Simulation summary

corundum (aluminium oxide), phosphorus incorporated on the aluminum sublattice, spin-1/2 center with charge -3 and roughly C1 symmetry / DD-PBE0 on HSE06 geometries (remark: this charge is never the stable one) / net spin magnetization summed over all Al sites: 0.06 electrons / net spin magnetization summed over all O sites: 0.35 electrons / net spin magnetization summed over all P sites: 0.58 electrons
sinoite (disilicon dinitride oxide), aluminum incorporated on the silicon sublattice adjacent to the nitrogen vacancy, spin-1/2 center with charge +1 and roughly C1 symmetry / HSE (remark: this charge is never the stable one; not fully relaxed) / net spin magnetization summed over all Al sites: 0.02 electrons / net spin magnetization summed over all N sites: 0.24 electrons / net spin magnetization summed over all O sites: 0.09 electrons / net spin magnetization summed over all Si sites: 0.66 electrons
tetragonal strontium titanium oxide, aluminum incorporated on the titanium sublattice, spin-1/2 center with charge 0 and roughly C1 symmetry / PBEsol on HSE06 geometries (remark: this charge is never the stable one; some of the distortion may be the host's own) / net spin magnetization summed over all Al sites: -0.01 electrons / net spin magnetization summed over all O sites: 1.08 electrons / net spin magnetization summed over all Sr sites: -0.01 electrons / net spin magnetization summed over all Ti sites: -0.06 electrons
wurtzite aluminium nitride [P6_3mc], aluminum vacancy adjacent to hydrogen at an interstitial site, q = 0, S = 1, approx. Cs point group / DD-PBE0 on HSE06 geometries / net spin magnetization summed over all Al sites: 0.01 electrons / net spin magnetization summed over all H sites: 0.01 electrons / net spin magnetization summed over all N sites: 1.98 electrons
α-quartz SiO2 [P3221], Al on Si's site next to As on Si's site, charge -1, spin 1/2, about C1 symmetry / r²SCAN on HSE06 geometries (remark: this charge is never the stable one) / net spin magnetization summed over all Al sites: 0.00 electrons / net spin magnetization summed over all As sites: 0.40 electrons / net spin magnetization summed over all O sites: 0.59 electrons / net spin magnetization summed over all Si sites: 0.01 electrons
InGaZnO4 (indium gallium zinc oxide) [P2/m], aluminum incorporated on the zinc sublattice adjacent to the oxygen self-interstitial, row-ordered Ga/Zn, q = 0, S = 1/2, approximately C1 symmetry / DD-PBE0 on HSE06 geometries (remark: this charge is never the stable one) / net spin magnetization summed over all Al sites: -0.01 electrons / net spin magnetization summed over all Ga sites: 0.00 electrons / net spin magnetization summed over all In sites: 0.00 electrons / net spin magnetization summed over all O sites: 1.00 electrons / net spin magnetization summed over all Zn sites: 0.01 electrons
monoclinic gallia, aluminum incorporated on the gallium sublattice adjacent to the oxygen self-interstitial, S = 1/2 center of charge +1 and roughly C1 symmetry, on the Ga site coordinated by 6 O at 2.00 Å on average / HSE / net spin magnetization summed over all Al sites: 0.00 electrons / net spin magnetization summed over all Ga sites: -0.01 electrons / net spin magnetization summed over all O sites: 1.01 electrons
diamond (carbon), aluminum on a lattice site, q = 0, S = 1/2, approximately C_3v symmetry / PBEsol on HSE06 geometries / net spin magnetization summed over all Al sites: 0.05 electrons / net spin magnetization summed over all C sites: 0.95 electrons
ordered Hf0.5Zr0.5O2 [Pc], aluminum incorporated on the zirconium sublattice, polar orthorhombic phase, Hf and Zr in alternate (001) planes, charge +1, spin 1, about C1 symmetry / DD-PBE0 on HSE06 geometries (remark: a lower, rearranged state exists) / net spin magnetization summed over all Al sites: -0.01 electrons / net spin magnetization summed over all Hf sites: -0.03 electrons / net spin magnetization summed over all O sites: 2.06 electrons / net spin magnetization summed over all Zr sites: -0.01 electrons
monoclinic hafnium dioxide [P2_1/c], aluminum incorporated on the hafnium sublattice adjacent to fluorine at an interstitial site, spin-1/2 center with charge -1 and roughly C1 symmetry / HSE (remark: this charge is never the stable one) / net spin magnetization summed over all Al sites: 0.00 electrons / net spin magnetization summed over all F sites: 0.00 electrons / net spin magnetization summed over all Hf sites: -0.03 electrons / net spin magnetization summed over all O sites: 1.03 electrons
diamond cubic Si [Fd-3m], Al on Si's site next to Au on Si's site, charge +1, spin 1/2, about Cs symmetry / r²SCAN on HSE06 geometries / net spin magnetization summed over all Al sites: 0.01 electrons / net spin magnetization summed over all Au sites: 0.14 electrons / net spin magnetization summed over all Si sites: 0.85 electrons
wurtzite gallium mononitride, aluminum incorporated on the gallium sublattice adjacent to the gallium vacancy, spin-1/2 center with charge -2 and roughly C1 symmetry / r²SCAN on HSE06 geometries / net spin magnetization summed over all Al sites: 0.00 electrons / net spin magnetization summed over all Ga sites: -0.02 electrons / net spin magnetization summed over all N sites: 1.02 electrons